Formula  Case  Functional  Remark  Result
clean Ru(0001)  (tert-butyl)(dimethylamino)dimethylsilane adsorbed, simulation cell cross-section 1.01 nm²  transition-state theory on optB88-vdW//r²SCAN+rVV10  not checked against measurements  Arrhenius activation energy of molecular desorption (250 °C) 1.00 eV; log10 of the rate constant of molecular desorption in s⁻¹ (150 °C) 7.9; log10 of the rate constant of molecular desorption in s⁻¹ (250 °C) 10.2; log10 of the rate constant of molecular desorption in s⁻¹ (350 °C) 11.7; log10 of the rate constant of molecular desorption in s⁻¹ (450 °C) 12.8
methylated amorphous SiO₂ as a model for SiOCH, with 2.8 Si–CH₃ nm⁻² and 1.4 OH nm⁻²  trichloro(propyl)silane adsorbed, simulation cell cross-section 1.45 nm²  transition-state theory on ωB97M-V//r²SCAN+rVV10  not checked against measurements; one patch of a glass that a learned potential made; the slab may have a lower form  Arrhenius activation energy of molecular desorption (250 °C) 0.60 eV; log10 of the rate constant of molecular desorption in s⁻¹ (150 °C) 10.3; log10 of the rate constant of molecular desorption in s⁻¹ (250 °C) 11.6; log10 of the rate constant of molecular desorption in s⁻¹ (350 °C) 12.5; log10 of the rate constant of molecular desorption in s⁻¹ (450 °C) 13.2
amorphous Al2O3 with 7.2 OH per nm²  MoO2Cl2 adsorbed on a full inhibitor layer of tris(dimethylamino)(methyl)silane (bound by SiMe(NMe2)3 + H* → SiC5H15N2* + C2H7N; 1.8 per nm²), less one molecule per cell,, 1.11 nm² cell  transition-state theory on HSE06-D3(BJ)//r²SCAN+rVV10  not checked against measurements; one patch of a glass that a learned potential made; the slab has a lower form; with estimated vibrations  Arrhenius activation energy of molecular desorption (400 °C) 1.51 eV; log10 of the rate constant of molecular desorption in s⁻¹ (250 °C) 3.3; log10 of the rate constant of molecular desorption in s⁻¹ (400 °C) 6.6; log10 of the rate constant of molecular desorption in s⁻¹ (550 °C) 8.6
a-HfO₂ (6.7 OH/nm²)  tetrakis(dimethylamido)hafnium adsorbed on a full inhibitor layer of aniline (bound by aniline + OH* → C6H6N* + H2O; 4.2 per nm²), less one molecule per cell,, simulation cell cross-section 1.19 nm²  transition-state theory on r²SCAN+rVV10  not checked against measurements; one patch of a glass that a learned potential made; with estimated vibrations  Arrhenius activation energy of molecular desorption (250 °C) 0.82 eV; log10 of the prefactor of molecular desorption in s⁻¹ (250 °C) 19.1; log10 of the rate constant of molecular desorption in s⁻¹ (150 °C) 9.3; log10 of the rate constant of molecular desorption in s⁻¹ (250 °C) 11.2; log10 of the rate constant of molecular desorption in s⁻¹ (350 °C) 12.5
bare Mo(110)  MoCl5 adsorbed on a full inhibitor layer of bis(dimethylamino)dimethylsilane (bound by SiMe2(NMe2)2 → SiC6H17N2* + ½ H2; 2.0 per nm²), less one molecule per cell,, 1.54 nm² cell  transition-state theory on r²SCAN+rVV10  not checked against measurements; the inhibitors move aside, over an unknown barrier; with estimated vibrations  Arrhenius activation energy of molecular desorption (400 °C) 6.72 eV; log10 of the prefactor of molecular desorption in s⁻¹ (400 °C) 18.1; log10 of the rate constant of molecular desorption in s⁻¹ (250 °C) -46.7; log10 of the rate constant of molecular desorption in s⁻¹ (400 °C) -32.2; log10 of the rate constant of molecular desorption in s⁻¹ (550 °C) -23.1
clean W(110)  MoCl5 adsorbed on a full inhibitor layer of butylphosphonic acid (bound by BuPO3H2 → PC4H10O3* + ½ H2; 5.4 per nm²), less one molecule per cell,, simulation cell cross-section 1.48 nm²  transition-state theory on optB88-vdW//r²SCAN+rVV10  not checked against measurements; the adsorbed precursor is ionized, so this holds only at about one per cell; the reference layer relaxed to a lower form; with estimated vibrations  Arrhenius activation energy of molecular desorption (400 °C) 2.28 eV; log10 of the rate constant of molecular desorption in s⁻¹ (250 °C) -5.2; log10 of the rate constant of molecular desorption in s⁻¹ (400 °C) -0.3; log10 of the rate constant of molecular desorption in s⁻¹ (550 °C) 2.8
a-Si₃N₄ slab terminated by NH₂ (4.3 nm⁻²) and NH (4.3 nm⁻²)  AsH3 adsorbed, simulation cell cross-section 1.16 nm²  transition-state theory on rev-vdW-DF2//r²SCAN+rVV10  not checked against measurements; one patch of a glass that a learned potential made; the slab has a lower form  Arrhenius activation energy of molecular desorption (250 °C) 0.21 eV; log10 of the rate constant of molecular desorption in s⁻¹ (150 °C) 12.4; log10 of the rate constant of molecular desorption in s⁻¹ (250 °C) 12.9
clean TiN(100)  MoCl5 adsorbed on a full inhibitor layer of acetic acid (bound by AcOH → C2H3O2* + ½ H2; 5.6 per nm²), less one molecule per cell,, simulation cell cross-section 1.78 nm²  transition-state theory on optB88-vdW//r²SCAN+rVV10  not checked against measurements; with estimated vibrations  Arrhenius activation energy of molecular desorption (400 °C) 3.11 eV; log10 of the rate constant of molecular desorption in s⁻¹ (250 °C) -10.8; log10 of the rate constant of molecular desorption in s⁻¹ (400 °C) -4.0; log10 of the rate constant of molecular desorption in s⁻¹ (550 °C) 0.2
bare Cu(111)  HfCl4 adsorbed on a full inhibitor layer of 1-octanethiol (bound by OctSH → C8H17S* + ½ H2; 6.1 per nm²), less one molecule per cell,, 1.48 nm² cell  transition-state theory on r²SCAN+rVV10  not checked against measurements; with estimated vibrations  Arrhenius activation energy of molecular desorption (250 °C) 0.36 eV; log10 of the prefactor of molecular desorption in s⁻¹ (250 °C) 16.5; log10 of the rate constant of molecular desorption in s⁻¹ (150 °C) 12.1; log10 of the rate constant of molecular desorption in s⁻¹ (250 °C) 13.0